Crystal & Case & Functional & Remark & Result \\
\hline
bare (111)-oriented aluminum surface & ordered monolayer of the thiol C11H24OS (R-SH → RS* + ½ H2, R = 11-hydroxyundecyl), 4.15 × 10¹⁴ molecules/cm², 2 per cell & optB88-vdW on rev-vdW-DF2 geometries & this kind of calculation missed its lab check; such changes were mostly too negative; noisy by about 0.05 eV; a thicker slab binds a little more weakly & ΔWF upon coating -0.92 eV \\
bare AlN(10-10) & ordered monolayer of the sulfonic acid C8H18O3S (R-SO3H → RSO3* + H*, R = octyl, H* on a surface anion), 2.59 molecules per nm², 2 per cell & rev-vdW-DF2 & this kind of calculation missed its lab check; such changes were mostly too negative & change in work function after coating, taken as the vacuum-level step with band bending neglected -0.33 eV \\